DFT results

r2SCAN gives the point defect S_Sb in GaSb-I (charge +1, atom: Ga with 1 S at 2.54 Å and 3 Sb at 2.67 Å, 2.5 Å from the defect) a Bader charge of Ga (ground state) of 0.47 e and a change in the Bader charge of Ga (from the perfect crystal) of 0.16 e.
r2SCAN ΔSCF on r2SCAN+rVV10 geometries gives an O atom (in CO; bonded to C; O-C 1.18 Å) of reacted Cr(CO)6 (split into C4CrO4 (on Rh) and 2 × CO (on Rh)) on bare Rh(111) (coverage 1.01 per nm²) (remark: not checked against measurements; other products may be lower) a core-level O 1s binding-energy shift (relative to O bonded to C in gaseous Cr(CO)6, after adding the adsorbate-free surface's work function) of -4.43 eV, an initial-state part of the O 1s shift (relative to O bonded to C in gaseous Cr(CO)6, after adding the adsorbate-free surface's work function) of -1.36 eV and a final-state (screening) part of the O 1s shift (relative to O bonded to C in gaseous Cr(CO)6, after adding the adsorbate-free surface's work function) of -3.07 eV.
r2SCAN predicts that an O vacancy decorated with 2 H near the interface of amorphous HfO2 on amorphous SiO2 (model no. 2) (distance from interface 1 into the amorphous HfO2: 0.3 Å) (remark: one site in one model; not checked against measurements) has a binding energy (positive if bound) relative to 2 free H atoms (charge +1 before and after) of 4.46 eV, a binding energy (positive if bound) relative to 2 free H atoms (charge 0 before and after) of 5.44 eV and a binding energy (positive if bound) relative to 2 free H atoms (Fermi level at the CBM of amorphous HfO2) of 5.44 eV.
HSE06 on r2SCAN geometries gives an O atom (bonded to 2 In and 2 Zn at 1.94 to 2.44 Å) in amorphous indium-zinc oxide (1:2 In:Zn) (no defects, quench #6) (remark: such values missed their lab check; a learned potential made the glass) a quadrupole coupling C_Q of ¹⁷O of 2.94 MHz.
PBE0-D3(BJ)//ωB97X-D3(BJ) predicts that the bimolecular gas-phase exchange GeCl4 + SiF4 → GeCl3F + SiClF3 (remark: not checked against measurements) has a reaction enthalpy at 298 K of 59.3 kJ/mol.
transition-state theory on r2SCAN+rVV10 with PBEsol's prefactor predicts that a single Au adatom on Ti(0001) under 3% of biaxial tension (remark: not checked against measurements; only a scale, as the barrier is under 3 kT) has a rate per path of hopping in the easiest direction (250 °C) of 9.7e+10 s⁻¹ and a rate per path of hopping in the easiest direction (400 °C) of 1.8e+11 s⁻¹.
PBE0-D3(BJ) on r2SCAN+rVV10 geometries predicts that the reaction Al-N + H2S → Al-SH + H-N of one molecule with one Al-N bond in amorphous AlN (at one 1.9 Å bond picked as typical, with the attacked Al bonded to 4 N, and the leaving N to 4 Al at angles of 112°, 116° and 121° to the bond) (remark: the same calculation in r2SCAN+rVV10 missed its lab check on reaction energies; a learned potential made the glass; other bonds change too; the search is unsure in glasses with a metal; the molecule falls apart with no barrier; the attacked bond doesn't fully break) has a reaction energy (from the free gas and the empty glass, negative if favourable) of 2.91 eV.
optB86b-vdW on r2SCAN geometries gives Co on Al's site in NbAl3 (I4/mmm) (the lowest of the inequivalent sites, rich limits set by the pure elements or spontaneous vacancies, ignoring other compounds) (remark: not checked against measurements) a solution energy (Nb-rich, Co from bulk Co) of 0.57 eV and a solution energy (Al-rich, Co from bulk Co) of 1.13 eV.